TASK on r²SCAN+rVV10 geometries run on Pt(111)/wz-Al0.67Sc0.33N(0001)/Pt(111) heterostructure under short-circuit conditions, 8-cation-plane film, zigzag-chain ordered alloy, fcc Pt electrodes strained in-plane to match the film, sharp interfaces, single domain, W monolayer in place of the interfacial Pt plane of the top electrode, P directed toward the top interface (remark: not checked against measurements; an electrode reconstructed) finished: top-interface electron barrier change from the unmodified interface = -0.80 eV